the gas-phase reaction Si(CH3)3(NHSi(CH3)3) + cyclo[OSiH2OSiH2OSiH2OSiH2] → Si(CH3)3(NHSiH2OSiH2OSiH2OSiH2OSi(CH3)3), second reactant: a molecular model of a siloxane ring of four Si; surface modeled: silica | PW6B95-D3(BJ)//ωB97X-D3(BJ) (remark: not checked against measurements) | molar reaction enthalpy Δ<sub>r</sub>H at T = 298 K -42.0 kJ/mol
wurtzite AlN with P on 8.33% of the anion sites, stress-free, Al48P4N44 cell | DFT (PBEsol) (remark: not checked against measurements) | cell length a 3.174 Å | cell parameter c 5.076 Å
N on O's site in amorphous In-Ga oxide (In:Ga = 1:1), mean over sites | HSE06 (relaxed in HSE06) (remark: a learned potential made the glass; not checked against measurements, and a related check on crystals missed) | O-vacancy filling reaction energy vs. ½N<sub>2</sub> (q<sub>empty</sub> = 0, q<sub>filled</sub> = -1, E<sub>F</sub> at CBM, favorable below zero) 0.31 eV | O-vacancy filling reaction energy vs. ½N<sub>2</sub> (q<sub>empty</sub> = +2, q<sub>filled</sub> = -1, E<sub>F</sub> at CBM, favorable below zero) 0.11 eV
O vacancy in amorphous In–Ga–O with a cation ratio In:Ga of 3:1, structure 4, 180 atoms per cell | HSE06 (relaxed in HSE06) + transition-state theory with r2SCAN prefactors (remark: a learned potential made the glass; not checked against measurements; the highest saddle's energy is only estimated; corrected for the glass's own relaxation; a lower path may be missing) | activation energy for defect diffusion (charge +2, 100–400 °C) 1.15 eV | log10 of the diffusion pre-exponential factor D<sub>0</sub> in cm²/s, charge state +2, 100 to 400 °C -1.8
cleavage of adsorbed SiCl<sub>3</sub>I into adsorbed SiCl<sub>2</sub>I and one Cl adatom on the Si-terminated (021) face of TiSi<sub>2</sub> in the C49 structure (lattice constants ordered a < c < b) | harmonic transition-state theory on rev-vdW-DF2 (remark: this method missed its lab check on barriers) | decadic logarithm of the forward rate coefficient in s⁻¹ at 200 °C 7.1 | decadic logarithm of the forward rate coefficient in s⁻¹ at 300 °C 8.1 | decadic logarithm of the forward rate coefficient in s⁻¹ at 400 °C 8.7 | log10 of the probability of reaction per surface impingement from the gas at 300 °C -5.3
beta-Ga<sub>2</sub>O<sub>3</sub> (No. 12), native Ga interstitial, spin magnetic moments of 0 and 1 μB in charge states +3 and +2, respectively | DD-r2SCAN (remark: one charge is never the lowest (negative U); such values missed their lab check) | Franck–Condon shift d<sub>FC</sub> in charge state +3, from the geometry of charge state +2 1.76 eV | Huang–Rhys factor S for relaxation in charge state +3 from the geometry of charge state +2 45 | ħΩ (charge +3, +3/+2 configuration coordinate) 35 meV | ħΩ (charge +2, +3/+2 configuration coordinate) 38 meV
Co (No. 194), (0001) cleavage through a layer of substitutional Ge on Co sites, 4.78 Ge atoms/nm² (1 per 4 primitive surface cells), charge-neutral supercell, cleaved between atomic layers 1.98 Å apart | DFT (PBEsol) | traction at a rigid opening displacement of 2.2 Å 4.94 GPa
amorphous oxide of In and Zn in the atomic ratio 5:1, Zn atom (neighbours O at 1.95, 1.98, 2.06 and 2.17 Å; nearest metal Zn at 2.72 Å; 2.54 Å from the defect) at an O vacancy (charge +2; the missing O was bonded to 3 In and 1 Zn; nearest metals Zn at 2.5 Å, In at 2.6 Å, In at 2.7 Å, In at 2.7 Å and In at 3.0 Å) | r2SCAN meta-GGA (remark: not checked against measurements; a learned potential made the glass; without the cell's charged background, about 0.2 eV higher per unit of positive charge; with the core hole its sign may differ) | Zn 1s BE shift (initial state only) vs. mean Zn BE of the defect-free film 1.00 eV | initial-state chemical shift of the Zn 1s XPS binding energy from the same atom's defect-free value 0.87 eV
reaction NbI5(g) + 2 SiCl4(g) + 13/2 H2(g) → NbSi2(s) + 8 HCl(g) + 5 HI(g) | ωB97M-V with measured sublimation enthalpies and rev-vdW-DF2's formation energy of the solid (remark: this method missed its lab check) | 298 K reaction enthalpy 6.04 eV
amorphous In-Ga-Zn-O (In:Ga:Zn = 5:1:6), Zn atom (bonded to 5 O; to 4 O without the defect; 2.54 Å from the defect) at interstitial H (charge -1; as a hydroxyl; nearest metals Zn at 2.4 Å, Zn at 2.5 Å, Zn at 2.5 Å, Ga at 2.7 Å and In at 2.8 Å) | HSE06 on r2SCAN geometries (remark: such values missed their lab check; a learned potential made the glass; it may ionize in a larger cell; metals trap two of the electrons, and in HSE06 such forms are almost never as stable as charge +1; includes a lasting rearrangement of the glass; the sign means little, as η is near 1) | electric quadrupole interaction constant C_Q(⁶⁷Zn) -19.7 MHz
amorphous TiO2 with 4.1 OH per nm², reaction O-H* + Ru(tmm)(CO)3 → O-Ru(CO)3(tmm·H)* (Ru(tmm)(CO)3 = tricarbonyl(trimethylenemethane)ruthenium) at a full inhibitor layer of bis(dimethylamino)dimethylsilane (bound by SiMe2(NMe2)2 + H* → SiC4H12N* + C2H7N; 2.0 per nm²), 1.46 nm² cell | rev-vdW-DF2//r2SCAN+rVV10 (remark: not checked against measurements; one patch of a glass that a learned potential made) | ΔE, separated reactants → adsorbed products -0.03 eV
the reaction cyclo[CH(SiCl2)CHCHCHCH]* → cyclo[CH(SiCl)CHCHCHCH]* + Cl* on Si-terminated CoSi2(111) | r2SCAN+rVV10//rev-vdW-DF2 (remark: not checked against measurements) | energy of reaction with all species adsorbed separately 0.08 eV